DFT results

* orthorhombic TaNb5P6 (tantalum niobium phosphide) in Amm2, No. 38, -3% equibiaxial strain in (100): r2SCAN volume 15.3 Å³/atom
* triclinic C7H8O2Te in P-1, No. 2, under 2 GPa: r²SCAN+D3(BJ) volume 9.4 Å³/atom
* monoclinic VAu4 intermetallic in C2/m, No. 12, +2% equibiaxial strain in (100): r2SCAN volume 17.2 Å³/atom
* VFeCoPt in Pmmm: r2SCAN (remark: doubtful) volume 12.8 Å³/atom